Simulation summary

SnGeSeTe (space group No. 26), +2% (100) biaxial strain | DFT-LDA | strain energy 3.441 meV atom⁻¹ | mean biaxial stress (tension positive) 0.990 GPa
LaBr2, two-dimensional structure, biaxial in-plane strain ε = +2% | r2SCAN+D3(BJ) | E_vac − EF 3.96 eV
W2ReO9 (space group No. 164) | DFT-LDA | volume per atom 13.5 A^3/atom
SnTiPb2O6 (space group No. 38) | TPSS (remark: doubtful: the cell's symmetry or starting geometry may have kept it from a lower structure) | me* 0.35 m_e